First-principles data

PBE run on PbSiGe₂ (P4̄m2) finished: shear modulus (Hill average) = 28.76 GPa, Young's modulus (Hill average) = 72.21 GPa, elastic constant C11 = 91.23 GPa, elastic constant C12 = 24.38 GPa, elastic constant C13 = 33.66 GPa, elastic constant C33 = 76.86 GPa
PBE run on rock-salt ZnO (Fm3̄m) finished: shear modulus (Hill average) = 59.91 GPa, Young's modulus (Hill average) = 160.1 GPa, elastic constant C11 = 214.9 GPa, elastic constant C12 = 137.3 GPa, elastic constant C44 = 80.20 GPa [measured: ZnO (P63mc): Young's modulus = 124 GPa (298 K); ZnO (wurtzite, P63mc): shear modulus = 46.3 GPa (single crystal, 298 K, Hill average from single-crystal constants, ultrasonic pulse)]
rigid-ion Morse (force field) run on Sr₃SnTi₂O₉ (P3̄m1) finished: shear modulus (Hill average) = 93.83 GPa, Young's modulus (Hill average) = 236.4 GPa, elastic constant C11 = 299.1 GPa, elastic constant C12 = 102.7 GPa, elastic constant C13 = 89.59 GPa, elastic constant C33 = 312.2 GPa
PBE run on Cd₂SSe (P3m1), on the lattice of Hg2SSe finished: shear modulus (Hill average) = 16.33 GPa, Young's modulus (Hill average) = 43.34 GPa, elastic constant C11 = 64.70 GPa, elastic constant C12 = 32.79 GPa, elastic constant C13 = 26.74 GPa
RPBE run on Tl2Te5 (I4/m) finished: shear modulus (Hill average) = 8.50 GPa, Young's modulus (Hill average) = 19.82 GPa, elastic constant C11 = 20.54 GPa, elastic constant C12 = -0.99 GPa, elastic constant C13 = 6.22 GPa
PET-MAD-S 1.6 (machine-learned potential) run on Ti₃Mo₃Al₂C₄ (P3̄m1) finished: shear modulus (Hill average) = 106.8 GPa, Young's modulus (Hill average) = 262.7 GPa, elastic constant C11 = 281.1 GPa, elastic constant C12 = 81.99 GPa, elastic constant C13 = 112.1 GPa, elastic constant C33 = 283.8 GPa
PET-OMAD-S (machine-learned potential) run on Al4PSb3 (Pmm2) finished: shear modulus (Hill average) = 29.66 GPa, Young's modulus (Hill average) = 75.67 GPa, Poisson's ratio (Hill average) = 0.276, Vickers hardness (empirical estimate) = 4.478 GPa, longitudinal speed of sound in a polycrystal = 4.937 km/s, transverse speed of sound in a polycrystal = 2.747 km/s
PET-OMAD-S+D3(BJ) (machine-learned potential) run on Ga₃AlSb₄ (P3m1) finished: shear modulus (Hill average) = 26.66 GPa, Young's modulus (Hill average) = 68.63 GPa, elastic constant C11 = 92.12 GPa, elastic constant C12 = 40.36 GPa, elastic constant C13 = 27.90 GPa, elastic constant C33 = 106.8 GPa
PET-MAD-S 1.6 (machine-learned potential) run on BaTaO₃ (Pm3̄m) finished: shear modulus (Hill average) = 99.82 GPa, Young's modulus (Hill average) = 252.0 GPa, elastic constant C11 = 368.9 GPa, elastic constant C12 = 80.50 GPa, elastic constant C44 = 77.74 GPa, Poisson's ratio (Hill average) = 0.262
Stillinger-Weber (force field) run on Hg7SSe6 (Imm2) finished: shear modulus (Hill average) = 19.48 GPa, Young's modulus (Hill average) = 52.14 GPa, Poisson's ratio (Hill average) = 0.338, longitudinal speed of sound in a polycrystal = 3.120 km/s, transverse speed of sound in a polycrystal = 1.543 km/s, elastic Debye temperature = 170.5 K
PET-MAD-S 1.6 (machine-learned potential) run on Ti₈Si₅Ge₃ (P2/m) finished: shear modulus (Hill average) = 35.71 GPa, Young's modulus (Hill average) = 97.74 GPa
r²SCAN run on IrAs₃ (Im3̄) finished: shear modulus (Hill average) = 97.36 GPa, Young's modulus (Hill average) = 238.2 GPa, elastic constant C11 = 284.9 GPa, elastic constant C12 = 72.73 GPa, elastic constant C44 = 91.94 GPa
MACE-MPA-0 (machine-learned potential) run on MgLi2P (Pnma) finished: shear modulus (Hill average) = 25.41 GPa, Young's modulus (Hill average) = 62.82 GPa, highest zone-centre vibration of the computed cell = 425.1 cm⁻¹, Poisson's ratio (Hill average) = 0.236, longitudinal speed of sound in a polycrystal = 6.504 km/s, transverse speed of sound in a polycrystal = 3.822 km/s